Calculated properties

| Formula | Space group | Case | Functional | Surface energy γ [J/m^2] | expt. |
|---|---|---|---|---|---|
| BaIrIn2(041) surface | Cmcm | - | r2SCAN+rVV10 | 0.95 | - |
| Bi3In3Se8 | R-3m | (0001) surface | r2SCAN+rVV10 | 0.24 | - |
| YTe2(111) surface | P4/nmm | - | r2SCAN+rVV10 | 0.45 | - |
| LaRuSi3(100) surface | I4mm | - | r²SCAN | 1.35 | - |
| Ag2CdSiSe3S(111) surface | Cm | - | r²SCAN | 0.37 | - |
| γ-Ga(130) surface | - | - | r²SCAN | 0.63 | Ga (Cmce): mean surface energy = 0.767 J/m² (283 to 293 K) |
| Cu3SiTe4 | I-42m | (001) surface | r²SCAN | 0.37 | - |
| Ti3Zn2Ga | Cmmm | (131) surface | GGA-PBEsol | 1.94 | - |
| W3CoB3 | Cmcm | (130) surface, no spin | r²SCAN | 3.15 | - |
| Y3AlN | Pm-3m | (210) surface | r²SCAN | 1.53 | - |
| VMoB2(111) surface | Amm2 | - | r²SCAN | 3.06 | - |
| LiCaBi(101) surface | Pnma | - | r2SCAN+rVV10 | 0.81 | - |
| Ga5As3S3 | Pmm2 | (110) surface | r2SCAN+rVV10 | 0.81 | - |
| ordered Mg0.25Cd0.25Zn0.5S(110) surface | I-4 | - | r²SCAN | 0.56 | - |
| LuCu4In(210) surface | F-43m | - | r²SCAN | 1.72 | - |
| Zr6CuO | P-1 | (010) surface | r²SCAN | 1.68 | - |